DFT results

Calculations on a Ti substitutional on Hf next to a C substitutional on O in monoclinic HfO₂ (P2₁/c) (charge -1, spin 1/2, on the O site with 4 Hf at a mean 2.20 Å, about C1 symmetry, nucleus: Hf with 6 O at 2.03 to 2.28 Å and 1 C at 2.25 Å, 2.25 Å from the atom with the most spin) with r2SCAN on HSE06 geometries (remark: this charge is never the stable one) yield a spin density integrated over the atom's Voronoi cell of 0.022 electrons.
With r2SCAN on HSE06 geometries, we obtain for B on C's site next to Ge on Si's site in 4H-SiC (P63mc) (4H polytype, charge 0, spin 1/2, on the hexagonal site of Si and the quasi-cubic site of C, about C1 symmetry, nucleus: C with 4 Si at 1.89 to 1.90 Å, 3.04 Å from the atom with the most spin) a spin density integrated over the atom's Voronoi cell of 0.102 electrons.
With PBEsol on HSE06 geometries, we obtain for Se on a lattice site next to Ga on a lattice site in diamond cubic Si (Fd3̄m) (charge 0, spin 1/2, about C3v symmetry, nucleus: Si with 4 Si at 2.36 Å, 5.83 Å from the atom with the most spin, mean of 6 alike) (remark: probably depends on the cell's size) a spin density integrated over the atom's Voronoi cell of 0.007 electrons.